Simulation summary

## amorphous InGaZnO4 (cooled at 3 K/ps), Ga atom (bonded to 4 O at 1.83 to 1.92 Å), defect-free, quenched sample 7
r2SCAN meta-GGA results
remark: such values missed their lab check; a learned potential made the glass
quadrupole coupling C_Q of ⁷¹Ga: 21.1 MHz
field-gradient asymmetry η: 0.40